We ran PBEsol ΔSCF on HSE06 geometries on a Hf atom (bonded to 5 O at 1.96 to 2.28 Å and 2 H at 2.00 to 2.33 Å; bonded to the added H; 1.5 Å into the amorphous HfO2 from the interface) at an O vacancy with added 2 H (charge 0; 0.6 Å into the amorphous HfO2 from the interface) in a stack of non-crystalline HfO2 layer over a non-crystalline SiO2 underlayer (remark: atoms' shifts narrowly missed their lab check; one small model of the interface; includes a wider rearrangement of the stack; the frozen core made Hf's shifts 21% too large in test molecules) and found that its Hf 4f BE shift (reference: mean peak position inside the amorphous HfO2, defect absent) is -0.07 eV, its ΔE_init(Hf 4f) relative to the mean binding energy inside defect-free a-HfO2 is -0.10 eV and its core-hole screening part of the hafnium 4f XPS peak shift from the mean position inside the defect-free amorphous HfO2 layer is 0.03 eV. We ran PBEsol ΔSCF on HSE06 geometries on a Hf atom (bonded to 7 O at 2.04 to 2.25 Å; 4.9 Å into the amorphous HfO2 from the SiO2/HfO2 interface nearest the channel's lower face) in a stack of HfO2/nitrided SiO2 on Si(001) (remark: atoms' shifts narrowly missed their lab check; one small model of the interface; a final state kept from drawing electrons into an empty level; the frozen core made Hf's shifts 21% too large in test molecules) and found that its ΔBE(Hf 4f) vs. the amorphous HfO2 interior mean is 0.14 eV, its Hf 4f BE shift due to initial-state effects, relative to the average BE inside the a-HfO2 layer is 0.17 eV and its final-state term of ΔE_B(Hf 4f) relative to the mean line inside the a-HfO2 is -0.03 eV.